Calculated properties

At the binary-encounter-Bethe (BEB) theory on Hartree-Fock orbitals with an ωB97M-V threshold level, gaseous CrO2Cl(NH2) (name: amidochlorodioxochromium) (remark: not checked against measurements; its ionization threshold is unsure; Hartree-Fock's electronic state may differ from DFT's) shows a peak total electron-impact ionization cross section of 10.4 Å² and an electron energy at the peak of the ionization cross section of 90 eV.
According to binary-encounter-Bethe (BEB) theory on Hartree-Fock orbitals with an ωB97M-V threshold, gaseous Mo(C4H6)(CO)4 (name: (butadiene)tetracarbonylmolybdenum) (remark: not checked against measurements; Hartree-Fock's electronic state may differ from DFT's) has a peak total electron-impact ionization cross section of 24.5 Å² and an electron energy at the peak of the ionization cross section of 84 eV.
According to binary-encounter-Bethe (BEB) theory on Hartree-Fock orbitals with an ωB97M-V threshold, gaseous CoOBr2 (name: dibromooxocobalt) (remark: not checked against measurements; its ionization threshold is unsure; Hartree-Fock's electronic state may differ from DFT's) has a peak total electron-impact ionization cross section of 10.8 Å² and an electron energy at the peak of the ionization cross section of 73 eV.
At the binary-encounter-Bethe (BEB) theory on Hartree-Fock orbitals with an ωB97M-V threshold level, gaseous W(CO)5 (name: pentacarbonyltungsten) (remark: not checked against measurements; its ionization threshold is unsure; Hartree-Fock's electronic state may differ from DFT's) shows a peak total electron-impact ionization cross section of 18.5 Å² and an electron energy at the peak of the ionization cross section of 86 eV.
At the binary-encounter-Bethe (BEB) theory on Hartree-Fock orbitals with an ωB97M-V threshold level, gaseous InMe3(PH3) (name: trimethyl(phosphine)indium) (remark: not checked against measurements) shows a peak total electron-impact ionization cross section of 18.5 Å² and an electron energy at the peak of the ionization cross section of 70 eV.
At the binary-encounter-Bethe (BEB) theory on Hartree-Fock orbitals with an ωB97M-V threshold level, gaseous Si(iPr)F3 (name: trifluoro(isopropyl)silane) (remark: not checked against measurements) shows a peak total electron-impact ionization cross section of 12.2 Å² and an electron energy at the peak of the ionization cross section of 92 eV.
According to binary-encounter-Bethe (BEB) theory on Hartree-Fock orbitals with an ωB97M-V threshold, gaseous GeMe3(SMe) (name: (methanethiolato)trimethylgermane) (remark: not checked against measurements) has a peak total electron-impact ionization cross section of 18.9 Å² and an electron energy at the peak of the ionization cross section of 68 eV.
According to binary-encounter-Bethe (BEB) theory on Hartree-Fock orbitals with an ωB97M-V threshold, gaseous SnH2(OH2) (name: aquadihydridotin) (remark: not checked against measurements) has a peak total electron-impact ionization cross section of 7.81 Å² and an electron energy at the peak of the ionization cross section of 56 eV.
At the binary-encounter-Bethe (BEB) theory on Hartree-Fock orbitals with an ωB97M-V threshold level, gaseous TaCl4(NC4H8) (name: tetrachloro(pyrrolidino)tantalum) (remark: not checked against measurements; Hartree-Fock's electronic state may differ from DFT's) shows a peak total electron-impact ionization cross section of 26.8 Å² and an electron energy at the peak of the ionization cross section of 75 eV.
At the binary-encounter-Bethe (BEB) theory on Hartree-Fock orbitals with an ωB97M-V threshold level, gaseous GaCl (name: gallium monochloride) shows a peak total electron-impact ionization cross section of 6.51 Å².
According to binary-encounter-Bethe (BEB) theory on Hartree-Fock orbitals with an ωB97M-V threshold, gaseous CH2NH2 (name: aminomethyl radical) has a peak total electron-impact ionization cross section of 5.50 Å².
According to binary-encounter-Bethe (BEB) theory on Hartree-Fock orbitals with an ωB97M-V threshold, gaseous NiCpF (name: (cyclopentadienyl)fluoronickel) (remark: not checked against measurements; its ionization threshold is unsure; Hartree-Fock's electronic state may differ from DFT's) has a peak total electron-impact ionization cross section of 13.1 Å² and an electron energy at the peak of the ionization cross section of 89 eV.
According to binary-encounter-Bethe (BEB) theory on Hartree-Fock orbitals with an ωB97M-V threshold, gaseous FeCp(NH2) (name: amido(cyclopentadienyl)iron) (remark: not checked against measurements; its ionization threshold is unsure; Hartree-Fock's electronic state may differ from DFT's) has a peak total electron-impact ionization cross section of 16.4 Å² and an electron energy at the peak of the ionization cross section of 78 eV.
At the binary-encounter-Bethe (BEB) theory on Hartree-Fock orbitals with an ωB97M-V threshold level, gaseous SnH3F (name: fluorotrihydridotin) shows a peak total electron-impact ionization cross section of 5.69 Å².
At the binary-encounter-Bethe (BEB) theory on Hartree-Fock orbitals with an ωB97M-V threshold level, gaseous CuF(dmap) (name: (1-dimethylamino-2-propoxo)fluorocopper) (remark: not checked against measurements; Hartree-Fock's electronic state may differ from DFT's) shows a peak total electron-impact ionization cross section of 18.6 Å² and an electron energy at the peak of the ionization cross section of 92 eV.
At the binary-encounter-Bethe (BEB) theory on Hartree-Fock orbitals with an ωB97M-V threshold level, gaseous AsCl2(NHtBu) (name: (tert-butylamino)dichloroarsine) (remark: not checked against measurements) shows a peak total electron-impact ionization cross section of 21.7 Å² and an electron energy at the peak of the ionization cross section of 74 eV.
According to binary-encounter-Bethe (BEB) theory on Hartree-Fock orbitals with an ωB97M-V threshold, gaseous AsOI2 (name: diiodooxoarsenic) (remark: not checked against measurements) has a peak total electron-impact ionization cross section of 14.1 Å² and an electron energy at the peak of the ionization cross section of 60 eV.
According to binary-encounter-Bethe (BEB) theory on Hartree-Fock orbitals with an ωB97M-V threshold, gaseous ZnMe(NiPr2) (name: (diisopropylamido)(methyl)zinc) (remark: not checked against measurements) has a peak total electron-impact ionization cross section of 23.8 Å² and an electron energy at the peak of the ionization cross section of 77 eV.
According to binary-encounter-Bethe (BEB) theory on Hartree-Fock orbitals with an ωB97M-V threshold, gaseous TaCl3(OiPr) (name: trichloro(isopropoxo)tantalum) (remark: not checked against measurements; Hartree-Fock's electronic state may differ from DFT's) has a peak total electron-impact ionization cross section of 21.7 Å² and an electron energy at the peak of the ionization cross section of 76 eV.
According to binary-encounter-Bethe (BEB) theory on Hartree-Fock orbitals with an ωB97M-V threshold, gaseous CH2FCF3 (name: 1,1,1,2-tetrafluoroethane) (remark: its ionization threshold is unsure) has a peak total electron-impact ionization cross section of 7.23 Å².
According to binary-encounter-Bethe (BEB) theory on Hartree-Fock orbitals with an ωB97M-V threshold, gaseous SiCl2(thf) (name: dichloro(tetrahydrofuran)silicon) (remark: not checked against measurements) has a peak total electron-impact ionization cross section of 20.3 Å² and an electron energy at the peak of the ionization cross section of 73 eV.
According to binary-encounter-Bethe (BEB) theory on Hartree-Fock orbitals with an ωB97M-V threshold, gaseous PH2(OSiMe3) (name: (trimethylsiloxy)phosphine) (remark: not checked against measurements) has a peak total electron-impact ionization cross section of 16.7 Å² and an electron energy at the peak of the ionization cross section of 73 eV.
According to binary-encounter-Bethe (BEB) theory on Hartree-Fock orbitals with an ωB97M-V threshold, gaseous CF2Br2 (name: dibromodifluoromethane) (remark: not checked against measurements) has a peak total electron-impact ionization cross section of 10.3 Å² and an electron energy at the peak of the ionization cross section of 80 eV.
At the binary-encounter-Bethe (BEB) theory on Hartree-Fock orbitals with an ωB97M-V threshold level, gaseous Ru(acac)2 (name: bis(acetylacetonato)ruthenium) (remark: not checked against measurements; Hartree-Fock's electronic state may differ from DFT's) shows a peak total electron-impact ionization cross section of 32.8 Å² and an electron energy at the peak of the ionization cross section of 83 eV.
At the binary-encounter-Bethe (BEB) theory on Hartree-Fock orbitals with an ωB97M-V threshold level, gaseous RuCl(CO)3 (name: tricarbonylchlororuthenium) (remark: not checked against measurements; Hartree-Fock's electronic state may differ from DFT's) shows a peak total electron-impact ionization cross section of 15.4 Å² and an electron energy at the peak of the ionization cross section of 86 eV.
According to binary-encounter-Bethe (BEB) theory on Hartree-Fock orbitals with an ωB97M-V threshold, gaseous SiH(SiH3)2 (name: hydridobis(silyl)silicon) (remark: not checked against measurements) has a peak total electron-impact ionization cross section of 12.9 Å² and an electron energy at the peak of the ionization cross section of 57 eV.
At the binary-encounter-Bethe (BEB) theory on Hartree-Fock orbitals with an ωB97M-V threshold level, gaseous RuBr2(CO) (name: dibromo(carbonyl)ruthenium) (remark: not checked against measurements; Hartree-Fock's electronic state may differ from DFT's) shows a peak total electron-impact ionization cross section of 14.4 Å² and an electron energy at the peak of the ionization cross section of 72 eV.
According to binary-encounter-Bethe (BEB) theory on Hartree-Fock orbitals with an ωB97M-V threshold, gaseous CHCl2I (name: dichloroiodomethane) (remark: not checked against measurements) has a peak total electron-impact ionization cross section of 13.1 Å² and an electron energy at the peak of the ionization cross section of 66 eV.
At the binary-encounter-Bethe (BEB) theory on Hartree-Fock orbitals with an ωB97M-V threshold level, gaseous CH2=C=CH2 (name: allene) shows a peak total electron-impact ionization cross section of 7.10 Å².
At the binary-encounter-Bethe (BEB) theory on Hartree-Fock orbitals with an ωB97M-V threshold level, gaseous ZrCpBr3 (name: tribromo(cyclopentadienyl)zirconium) (remark: not checked against measurements; Hartree-Fock's electronic state may differ from DFT's) shows a peak total electron-impact ionization cross section of 25.3 Å² and an electron energy at the peak of the ionization cross section of 68 eV.
According to binary-encounter-Bethe (BEB) theory on Hartree-Fock orbitals with an ωB97M-V threshold, gaseous Co(NH2)2 (name: diamidocobalt) (remark: not checked against measurements; its ionization threshold is unsure; Hartree-Fock's electronic state may differ from DFT's) has a peak total electron-impact ionization cross section of 8.42 Å² and an electron energy at the peak of the ionization cross section of 84 eV.
At the binary-encounter-Bethe (BEB) theory on Hartree-Fock orbitals with an ωB97M-V threshold level, gaseous COBr (name: bromooxocarbon) (remark: not checked against measurements) shows a peak total electron-impact ionization cross section of 6.48 Å² and an electron energy at the peak of the ionization cross section of 75 eV.